We ran PBEsol on the band of the C-H stretch of CH bonded to two C and Ru (5 modes per cell) at the reacting site before the step O-Ru(C5H5)* + HCOOH → O-Ru(O2CH)* + CpH (earlier: RuCp2 binds at O-H and loses Cp as CpH) on hydroxylated α-cristobalite SiO₂(101) (single silanols, 4.9 OH/nm²) (cell area 1.6 nm²) (remark: such values missed their lab check in r2SCAN+rVV10) and found that its harmonic wavenumber (intensity-weighted mean) is 3128 cm-1. When the band of the C-C stretch of CH bonded to two C and Ru (the lower in wavenumber of 2 such; one mode per cell) at the reacting site after the step N-H* + RuCp2 → N-Ru(C5H5)* + CpH on β-Si3N4(0001) with 6.0 NH2 and 6.0 NH per nm² (1.5 nm² cell) is calculated with HSE06-D3(BJ) (remark: such values missed their lab check in r2SCAN+rVV10; the product may have lower forms), the harmonic wavenumber is 1140 cm-1. When the band of the antisymmetric C-H stretch of CH3 bonded to Ga (2 modes per cell) at the reacting site after the step AlMe2* → AlMe* + Me* (earlier: AlMe3 monomer dissociates at its bond to Me) on bare amorphous InGaZnO4 (1.2 nm² cell) is calculated with rev-vdW-DF2 (remark: such values missed their lab check in r2SCAN+rVV10; one small patch, and a learned potential made the glass; the product may have lower forms), the harmonic wavenumber (intensity-weighted mean) is 3042 cm-1. We ran r2SCAN on Li_{Ga} in wurtzite gallium nitride (charge -2, C3v symmetry, local vibrational mode: the 3rd highest of 7, 2-fold degenerate, in a phonon gap) (remark: its lab check passed, but had no case like this) and found that its harmonic wavenumber is 516 cm-1 and its harmonic wavenumber (from the fewer displacements used to compare functionals) is 518 cm-1. When the Mg_{Al}-C_{Al} complex in α-aluminum oxide (charge +3, C1 symmetry, local vibrational mode: the highest of 3, mainly a stretch of O-C) is calculated with RPBE at r²SCAN's lattice (remark: its lab check passed, but had no case like this; the ground state's spin is unsure), the harmonic wavenumber is 1429 cm-1. We ran rev-vdW-DF2 on the band of the Al-N stretch of NH2 bonded to Al and Hf (2 modes per cell) at the reacting site after the step N-H* + N-Hf(NH2)3* → (N)2Hf(NH2)2* + NH3 (earlier: HfCl4 binds at N-H and loses Cl as HCl, then NH3 replaces the grafted group's Cl with NH2, releasing HCl (three times)) on AlN(101̄0) surface with each top-layer Al capped by one NH₂ and each top-layer N by one H (cell area 0.9 nm²) (remark: the product may have lower forms) and found that its harmonic wavenumber (intensity-weighted mean) is 612 cm-1. We ran PBEsol on the band of the skeletal bend at Mo bonded to Cl, two O and S (one mode per cell) at the reacting site after the step S-H* + MoO2Cl2 → S-MoO2Cl* + HCl on (110) face of zinc-blende ZnS covered with one H₂S per outermost zinc atom, with one in three molecules dissociated into SH and H (cell area 1.2 nm²) (remark: the product may have lower forms) and found that its harmonic wavenumber is 316 cm-1. We ran r2SCAN on the Cᵢ-Cᵢ complex in 4H-silicon carbide (P6₃mc) (4H polytype, charge +1, Cs symmetry, local vibrational mode: the highest of 4, shared by the defect's C and C) and found that its harmonic wavenumber is 1681 cm-1, its harmonic wavenumber (¹³C in place of ¹²C at both of the defect's C) is 1623 cm-1 and its harmonic wavenumber (¹³C in place of ¹²C at a C 1.39 Å from the defect's C) is 1674 cm-1. We ran r2SCAN on the Hᵢ-Sr_{La} complex in rhombohedral LAO (charge 0, C1 symmetry, local vibrational mode: the 2nd highest of 3, a bend or wag of H across its bond to O) and found that its harmonic wavenumber is 1144 cm-1 and its harmonic wavenumber (D in place of the defect's H) is 830 cm-1. We ran rev-vdW-DF2 on the band of the symmetric Mo-C stretch of CH2 bonded to C and three Mo (mixed with the skeletal bend at CH2 bonded to C and three Mo; skeletal bend at Mo bonded to C and 10 Mo; one mode per cell) at the reacting site before the step Et* + H* → C2H6 (earlier: C2H6 dissociates at a bond to H) on clean Mo(110) surface (cell area 1.1 nm²) (remark: such values missed their lab check in r2SCAN+rVV10) and found that its harmonic wavenumber is 427 cm-1. When the Fᵢ-P_{Ge} complex in zinc-blende SiGe (an ordered alloy, charge 0, C3v symmetry, local vibrational mode: the 3rd highest of 5, mostly of atoms other than the defect's F and P, 2-fold degenerate) is calculated with HSE06 at r²SCAN's lattice, the harmonic wavenumber (64-site cell, one k-point) is 431 cm-1. We ran HSE06 at r²SCAN's lattice on the Y_{La}-Al_{La} complex in hexagonal lanthana (P3̄m1) (charge 0, C1 but nearly Cs symmetry, local vibrational mode: the 2nd highest of 4, mostly of atoms other than the defect's Al) (remark: its lab check passed, but had no case like this) and found that its harmonic wavenumber is 685 cm-1. We ran rev-vdW-DF2 on the band of the Ge-B stretch of BH2 bonded to Ge and Si (mixed with the Si-B stretch of BH2 bonded to Ge and Si; one mode per cell) at the reacting site after the step B2H6(g) → BH3* + BH3(g) (at the two atoms of one dimer (bare Si and bare Ge)) on otherwise H-covered Si(001)-2×1 (2.4 nm² cell) (remark: the product may have lower forms) and found that its harmonic wavenumber is 482 cm-1. We ran r²SCAN+rVV10 on a gain peak (mostly the C-H stretch of CH bonded to two C and Ru; the higher in wavenumber of 2 such) in the infrared difference spectrum (after less before, reacting groups only, field normal to the surface, 20 cm-1 line width) of the step RuCp2 → Ru(C5H5)* + C5H5* on p(2×2)-O on Ru(0001) at a quarter monolayer in hcp hollows (cell area 1.0 nm²) (remark: such values missed their lab check in r2SCAN+rVV10; the product may have lower forms) and found that its harmonic wavenumber is 3245 cm-1. We ran HSE06 on the Hᵢ-Se_{S} complex in 2H-molybdenum disulphide (P6₃/mmc) (2H polytype, at the measured lattice, charge +1, C3v symmetry, local vibrational mode: the 2nd highest of 2, a bend or wag of H across its bond to S, 2-fold degenerate) and found that its harmonic wavenumber is 574 cm-1. We ran HSE06 at r²SCAN's lattice on the Hᵢ-Zn_{Cu} complex in copper(I) oxide (Pn3̄m) (charge 0, C1 but nearly Cs symmetry, local vibrational mode: the highest of 3, mainly a stretch of Zn-H) (remark: the structure may be metastable in r2SCAN) and found that its harmonic wavenumber is 1602 cm-1. We ran PBEsol at r²SCAN's lattice on Cl on Te's site next to interstitial H in zinc-blende CdTe (F-43m) (charge 0, Cs symmetry, local vibrational mode: the 2nd highest of 4, a bend or wag of H across its bonds to Cd and Cd) and found that its harmonic wavenumber (64-site cell, one k-point) is 573 cm-1. We ran HSE06 at r²SCAN's lattice on N on O's site next to Si on Y's site in cubic Y2O3 (Ia-3) (charge +1, C1 symmetry, local vibrational mode: the 2nd highest of 5) (remark: its lab check passed, but had no case like this) and found that its harmonic wavenumber is 780 cm-1. When Si on Ga's site next to a vacancy of Ga in zinc-blende GaAs (F-43m) (charge -2, Cs symmetry, local vibrational mode: the highest of 3) is calculated with PBEsol at r²SCAN's lattice, the harmonic wavenumber (64-site cell, one k-point) is 387 cm-1. We ran r²SCAN+rVV10 on the band of the bend of OH bonded to Hf and Mo (the higher in wavenumber of 2 such; one mode per cell) at the reacting site after the step O-MoF5* + H2O → O-MoF4(OH)* + HF (earlier: MoF6 binds at O-H and loses F as HF) on hydroxylated m-HfO₂(1̄11) with 2.3 terminal and 2.3 bridging OH groups per nm² (cell area 1.3 nm²) (remark: such values missed their lab check in r2SCAN+rVV10; other bonds also changed, which the equation doesn't show; the product may have lower forms) and found that its harmonic wavenumber is 956 cm-1 and its harmonic wavenumber with D in place of H is 745 cm-1. We ran PBEsol at r²SCAN's lattice on the Si_{Zr}-Si_{Zr} complex in monoclinic zirconium dioxide (charge +1, C1 symmetry, local vibrational mode: the highest of 3, mainly a stretch of O-Si) (remark: its lab check passed, but had no case like this) and found that its harmonic wavenumber (72-site cell, one k-point) is 887 cm-1. When C on P's site next to Se on P's site in zinc-blende InP (F-43m) (charge 0, Cs symmetry, local vibrational mode: the highest of 3, mainly a stretch of In-C) is calculated with HSE06 at r²SCAN's lattice, the harmonic wavenumber (64-site cell, one k-point) is 556 cm-1. We ran RPBE at r²SCAN's lattice on the Hᵢ-Si_{Ga} complex in 3C-gallium phosphide (charge 0, C3v symmetry, local vibrational mode: the 2nd highest of 4, a bend or wag of H across its bond to Si, 2-fold degenerate) and found that its harmonic wavenumber (64-site cell, one k-point) is 934 cm-1.